Computed values

HISS run on O vacancy near the interface of amorphous Al2O3 on bixbyite In2O3(001), 0.0 Å into the bixbyite In2O3 from interface 1, at a site bonded to 1 Al + 2 In (remark: one site in one model; shallow levels aren't counted) finished: stable charge state with the Fermi level at the valence band maximum of bixbyite In2O3 = 2 e, stable charge state with the Fermi level at the conduction band minimum of bixbyite In2O3 = 0.00 e